{"compound": "SiC", "space_group": "P-6m2", "system": "-2% uniaxial strain along [0001]", "method": "r²SCAN+rVV10", "mean transverse strain ε_trans [%]": 0.007}
{"compound": "Sr3Ti2SnO9", "space_group": "P-3m1", "system": "-2.4% uniaxial strain along [11-20]", "method": "r²SCAN", "mean transverse strain ε_trans [%]": 0.628}
{"compound": "ordered Ga0.75Al0.25As0.5Sb0.5", "space_group": "R3m", "system": "+2% uniaxial strain along [1-100]", "method": "GGA-PBEsol", "mean transverse strain ε_trans [%]": -0.521}
{"compound": "tetragonal zircon BiVO4", "system": "+1.5% uniaxial strain along [001]", "method": "r²SCAN", "mean transverse strain ε_trans [%]": -0.521}